Calculated properties

* the reaction Rh(C2H4)2(acac)* → Rh(CH3C(O)CHC(CH2)O)(C2H4)2* + H* on Rh(111) precovered with 11.4 Al per nm², 1.57 nm² cell, acac: acetylacetonate: optB88-vdW//rev-vdW-DF2 (remark: the same calculation in rev-vdW-DF2 missed its lab check on clean surfaces' barriers; the surface itself rearranges; it may split as it lands; the layer has a lower arrangement that the search missed; the barrier may be far too high, as the path may not begin at the reactant's lowest pose; the search may have missed a lower arrangement of the layer) activation barrier relative to the adsorbed reactant 2.02 eV
* the reaction H2* → 2 H* on Ir(211) precovered with 2.2 acac per nm², 1.82 nm² cell, acac: acetylacetonate: rev-vdW-DF2 (remark: this method missed its lab check on clean surfaces' barriers; it may split as it lands; the saddle is mainly another motion than the bond's breaking) activation barrier relative to the adsorbed reactant 0.20 eV
* SiH₂I₂* → SiHI₂* + H* on Si-terminated IrSi(011) (b < a < c) with 7.6 Si nm⁻² preadsorbed, A = 1.57 nm²: r²SCAN+rVV10//rev-vdW-DF2 (remark: the same calculation in rev-vdW-DF2 missed its lab check on clean surfaces' barriers) activation barrier relative to the adsorbed reactant 0.17 eV, reverse barrier height, Eb,rev, from products at infinite separation on the surface 2.82 eV, TS energy vs. gas-phase reactant -0.46 eV
* AlCl₄* → AlCl₃* + Cl* on θ-CuAl₂(101) (Al/Cu-terminated): rev-vdW-DF2 (remark: this method missed its lab check) activation barrier relative to the adsorbed reactant 0.07 eV